Computed values

Formula	Symmetry	Theory	Remark	Bulk over shear modulus	Longitudinal sound speed [km/s]	Transverse sound speed [km/s]	Mean sound speed [km/s]	Debye temperature [K]	Minimum lattice thermal conductivity [W/(m K)]
La$_2$MgPt$_3$Ge$_4$	P$\bar{4}$m2	r²SCAN	metallic, and in good metals electrons carry most of the heat	2.42	4.30	2.22	2.48	273	0.66
PdBi$_3$	Im$\bar{3}$	r²SCAN+rVV10	metallic, and in good metals electrons carry most of the heat	3.18	3.09	1.45	1.64	157	0.35